At the TASK level, a near-interface C dangling bond with three Si neighbours at nitrided SiO2 on the (0001) and (000-1) faces of 4H-SiC (1.0 Å into the 4H-SiC from interface 2, the C face, (000-1), of 4H-SiC against nitrided SiO2) (remark: one site in one model; shallow levels aren't counted) shows a stable charge with the Fermi level at the VBM of 4H-SiC of 0.00 e and a stable charge with the Fermi level at the CBM of 4H-SiC of -1 e.